When wurtzite GaN containing 33.3 at.% scandium relative to total cations ((0001) film, in-plane biaxial strain -3%, a single quasi-random Ga32Sc16N48 configuration) is calculated with r2SCAN+rVV10 (remark: not checked against measurements), the static dielectric constant perpendicular to c at fixed strain is 10.23 and the ε33^S (static) is 11.70.

We ran DFT (PBEsol) on wurtzite GaN containing 4.17 at.% lutetium relative to total cations (stress-free, Ga46Lu2N48 SQS supercell, one configuration) (remark: not checked against measurements) and found that its static dielectric constant perpendicular to c at fixed strain is 10.26 and its ε33^S (static) is 11.41.

When Ca/Hf co-substituted wurtzite AlN with cation-site fractions of 25% Ca and 25% Hf (stress-free, Al24Ca12Hf12N48 SQS supercell, one configuration) is calculated with DFT (LDA), the static dielectric constant perpendicular to c at fixed strain is 10.85 and the ε33^S (static) is 15.57.

When wurtzite GaN containing 50 at.% scandium relative to total cations ((0001) film, in-plane biaxial strain 0%, a single quasi-random Ga24Sc24N48 configuration) is calculated with r2SCAN+rVV10 (remark: not checked against measurements), the static dielectric constant perpendicular to c at fixed strain is 11.09 and the ε33^S (static) is 15.60.